compound, symmetry, system, functional, remark, result, experimental value
Zr₅Os, #12, -, DFT-r2SCAN, -, formation energy -0.17 eV per atom, -
ZrRh, #63, -, DFT-r2SCAN, -, "spread of the superconducting gap over the Fermi surface in r2SCAN, with any correction for spin-orbit coupling 74 %; London penetration depth without defects in r2SCAN, with any correction for spin-orbit coupling 55 nm; coherence length without defects in r2SCAN, with any correction for spin-orbit coupling 274 nm; product of λ and the phonons' mean square energy in r2SCAN, with any correction for spin-orbit coupling 131 meV²; logarithmic mean energy of the phonons that couple 12.9 meV", -
silver thioarsenate (Ag₃AsS₄), #121, -, r2SCAN+rVV10, -, density 4.90 g/cm³; energy above competing phases 24 meV/atom; cohesive energy 3.23 eV/atom, -
rhombohedral graphite (carbon), -, -, r2SCAN+rVV10, -, shear modulus 121 GPa; Young's modulus 292 GPa, "C (diamond, Fd-3m): shear modulus = 535.7 GPa (isotropic polycrystal average), Young's modulus = 1000 GPa (298 K)"
Ni₃RhZn₄, #47, "(1 1 2)-oriented surface, no spin", DFT-r2SCAN, -, work function 4.77 eV, -
Nb₂WSi₂, #127, (2 2 1)-oriented surface, DFT-r2SCAN, -, surface energy 2.21 J/m², -
Cr₄SnSe₈, #216, -, DFT-r2SCAN, the magnetic order is undecided, net magnetic moment 0.92 μB per atom, -
RhTaO4, I41md, -, r2SCANh, -, band gap by r2SCANh 2.30 eV, -
NaAlP₂S₆, #43, -, DD-RSH-CAM, -, computed band gap 4.66 eV, -
Sc₃HfN₄, #65, -, DFT-r2SCAN, -, "spin polarisation of the current, negative for the minority spin 0.00 %; lowest plasma frequency of any direction 5.02 eV; highest plasma frequency of any direction 5.23 eV; resistivity times mean free path 16.4 10⁻¹⁶ Ω m²; resistivity times mean free path, along the best axis 16.0 10⁻¹⁶ Ω m²; resistivity times mean free path, along the worst axis 17.3 10⁻¹⁶ Ω m²", -
PdCrO2, R-3m, -, DFT-r2SCAN, -, formation energy -1.69 eV per atom, -
CsSn₂(AsO₄)₃, #148, -, DFT-HSE06, -, volume 15.2 Å³ per atom, -